When an O atom (bonded to 1 In and 2 Ga; 3.12 Å from the defect) at an O vacancy (charge +2; the missing O was bonded to 2 In and 1 Ga; nearest metals In at 2.4 Å, Ga at 2.5 Å, In at 2.6 Å, Ga at 3.2 Å and In at 3.4 Å) in amorphous InGaZnO4 of low density (5.24 g/cm³) is calculated with r2SCAN (remark: not checked against measurements; a learned potential made the glass; without the cell's charged background, about 0.2 eV higher per unit of positive charge; with the core hole its sign may differ), the initial-state O 1s core-level shift (CLS) from the mean O binding energy in the defect-free film is 1.18 eV and the O 1s binding energy shift in the initial-state approximation, relative to the same atom without the defect is 0.78 eV.